DFT results

formula	space group	case	method	remark	result
RhIn4	P4/mmm	-	PET-MAD-S 1.6 (machine-learned potential)	without LO-TO splitting	highest Γ-point phonon frequency 184 cm⁻¹
WFePd6	P4/mmm, No. 123	-	PBEsol	-	N(E) within ~0.4 eV of EF 0.926 states/eV per atom; spin polarization near EF -48.55 %; largest local magnetic moment (spin contribution) 3.339 μB
Y4SiSbTe2	P2/m, No. 10	-	r2SCAN+rVV10+SOC	-	N(E) within ~0.4 eV of EF 0.286 states/eV per atom
TiMnRh2	P4/mmm, No. 123	(110) face, 4.3-Å-thick slab	r²SCAN	-	electron work function 4.45 eV
MgBi4O8	P-1, No. 2	nitrogen dopant on an oxygen site (N_O) (next to 3 Bi), 1 out of 16	PBEsol+D3(BJ)	-	computed widest gap in the density of states around EF 0.809 eV; computed HOMO-LUMO gap 0.000 eV
TeSe2	R-3m, No. 166	two-dimensional (2D) nanosheet, N = 3 layers	r2SCAN+D3(BJ)	-	electron affinity 5.21 eV
ordered SnS1.5Se0.5	Cm, No. 8	arsenic dopant on a sulfur site (As_S) (site 3 of 3), with 5.56% arsenic	rev-vdW-DF2	doubtful: the moment doesn't fit the electron count, so bands are partly filled on this k-mesh	cell spin magnetic moment 0.538 μB; largest local magnetic moment (spin contribution) 0.081 μB
CaRhAl11	P-1	neutral Al vacancy (next to 8 Al and 2 Rh), 26-atom cell	HSE06	-	N(E) within ~0.4 eV of EF 0.312 states/eV per atom